Calculated properties

the gas-phase dissociation Si(iPr)Cl2⁺ → Si(iPr)Cl + Cl⁺ was studied in ωB97M-V//ωB97X-D3(BJ) (remark: not checked against measurements), where its dissociation energy at 0 K equals 9.33 eV.

loss of Cl⁺ from gas-phase BiCl3⁺ leaving neutral BiCl2 was studied in ωB97M-V//ωB97X-D3(BJ) (remark: not checked against measurements), where its dissociation energy at 0 K equals 5.52 eV.

Within ωB97M-V//ωB97X-D3(BJ), W-atom loss from W(NO)⁻ to give NO⁻ in the gas phase (remark: not checked against measurements; a ground state's spin is unsure; spin-contaminated) is found to have a dissociation energy at 0 K of 4.36 eV.

Within ωB97M-V//ωB97X-D3(BJ), the gas-phase dissociation Sn(NMe2)4⁻ → Sn(NMe2)3 + NMe2⁻ (remark: not checked against measurements) is found to have a dissociation energy at 0 K of 2.22 eV.

the dissociation of OsF6⁻ into OsF5 and F⁻ in the gas phase was studied in ωB97M-V//ωB97X-D3(BJ) (remark: not checked against measurements), where its dissociation energy at 0 K equals 5.56 eV.

elimination of a neutral F atom from the gas-phase WH2F⁺ cation, with rearrangement of the resulting WH2⁺ was studied in ωB97M-V//ωB97X-D3(BJ) (remark: not checked against measurements), where its dissociation energy at 0 K equals 5.67 eV.

Within ωB97M-V//ωB97X-D3(BJ), the gas-phase dissociation Si(O)Me2⁺ → Si(O)Me + CH3⁺ (remark: not checked against measurements) is found to have a dissociation energy at 0 K of 4.02 eV.

the gas-phase reaction MnCl3⁻ → MnCl2⁻ + Cl was studied in ωB97M-V//ωB97X-D3(BJ) (remark: not checked against measurements), where its dissociation energy at 0 K equals 4.73 eV.

Within ωB97M-V//ωB97X-D3(BJ), the gas-phase dissociation ZrCl(OMe)⁻ → ZrCl⁻ + OCH3 (remark: not checked against measurements) is found to have a dissociation energy at 0 K of 5.17 eV.

cleavage of free AlCl(PH3)⁺ into AlCl and PH3 with the charge remaining on AlCl was studied in ωB97M-V//ωB97X-D3(BJ) (remark: not checked against measurements), where its dissociation energy at 0 K equals 1.64 eV.

the gas-phase dissociation CF3Cl⁺ → CF2Cl + F⁺ was studied in ωB97M-V//ωB97X-D3(BJ) (remark: not checked against measurements), where its dissociation energy at 0 K equals 10.46 eV.

the gas-phase dissociation SiH2(SMe)⁻ → SiH(SMe) + H⁻ was studied in ωB97M-V//ωB97X-D3(BJ) (remark: not checked against measurements), where its dissociation energy at 0 K equals 3.09 eV.

Within ωB97M-V//ωB97X-D3(BJ), the gas-phase fragmentation pathway [SbS]⁺ → [S]⁺ + Sb (remark: not checked against measurements) is found to have a dissociation energy at 0 K of 6.25 eV.

Within ωB97M-V//ωB97X-D3(BJ), the gas-phase dissociation S2F10⁺ → SF5⁺ + SF5 (parent molecule: disulfur decafluoride) (remark: not checked against measurements) is found to have a dissociation energy at 0 K of 0.02 eV.

Within ωB97M-V//ωB97X-D3(BJ), the gas-phase dissociation YMe2(OH)⁻ → YMe2 + OH⁻ (remark: not checked against measurements) is found to have a dissociation energy at 0 K of 4.32 eV.

the gas-phase dissociation InCl2(PH3)⁻ → InCl(PH3) + Cl⁻ was studied in ωB97M-V//ωB97X-D3(BJ) (remark: not checked against measurements), where its dissociation energy at 0 K equals 1.58 eV.

Within ωB97M-V//ωB97X-D3(BJ), the gas-phase dissociation Si(NMe2)2(OiPr)⁺ → Si(NMe2)2⁺ + OiPr (remark: not checked against measurements) is found to have a dissociation energy at 0 K of 5.35 eV.

the gas-phase dissociation Ru(CO)2(PMe3)⁺ → Ru(CO)2⁺ + PMe3 was studied in ωB97M-V//ωB97X-D3(BJ) (remark: not checked against measurements; far from the other functionals), where its dissociation energy at 0 K equals 2.96 eV.

Within ωB97M-V//ωB97X-D3(BJ), the gas-phase dissociation ZrCpF⁺ → ZrCp + F⁺ (remark: not checked against measurements; a ground state's spin is unsure) is found to have a dissociation energy at 0 K of 18.43 eV.

Within ωB97M-V//ωB97X-D3(BJ), the gas-phase dissociation AlCl(OEt)⁻ → AlCl + OEt⁻ (remark: not checked against measurements) is found to have a dissociation energy at 0 K of 3.09 eV.

Within ωB97M-V//ωB97X-D3(BJ), the gas-phase dissociation Ru(acac)(cod)⁺ → Ru(cod) + acac⁺ (rearranged) (acac: acetylacetonato, cod: 1,5-cyclooctadiene) (remark: not checked against measurements) is found to have a dissociation energy at 0 K of 6.06 eV.

Within ωB97M-V//ωB97X-D3(BJ), the gas-phase dissociation NFBr2⁺ → NFBr⁺ + Br (remark: not checked against measurements) is found to have a dissociation energy at 0 K of 1.73 eV.

Within ωB97M-V//ωB97X-D3(BJ), the gas-phase dissociation WCl5(NCMe)⁺ → WCl4(NCMe)⁺ + Cl (NCMe: acetonitrile) (remark: not checked against measurements; far from the other functionals) is found to have a dissociation energy at 0 K of 1.91 eV.

Within ωB97M-V//ωB97X-D3(BJ), the gas-phase dissociation SbFBr2⁺ → SbFBr⁺ + Br (remark: not checked against measurements) is found to have a dissociation energy at 0 K of 1.04 eV.